Simulation summary

Ti8HgCa3F40 (Cm, monoclinic)
functional: PBE0
formation energy: -3.55 eV per atom

Al13Ir4 (C2/m, monoclinic)
functional: r2SCAN meta-GGA
formation energy: -0.67 eV per atom

MnSn(BO3)2 (R-3)
functional: r²SCAN+U
formation energy: -2.38 eV per atom

Mo8VCu15O32 (P1, triclinic)
functional: r2SCAN meta-GGA
formation energy: -1.40 eV per atom

ordered HgTe0.8Se0.2 (P3m1, trigonal)
functional: r²SCAN+rVV10
formation energy: -0.16 eV per atom

BiLa6S4 (Cmcm, orthorhombic)
functional: r²SCAN+rVV10
formation energy: -2.00 eV per atom

2H-elemental silicon
functional: r²SCAN+rVV10
formation energy: 0.01 eV per atom

ZnSrF4 (I41/a, tetragonal)
functional: HSE06 hybrid DFT
formation energy: -3.29 eV per atom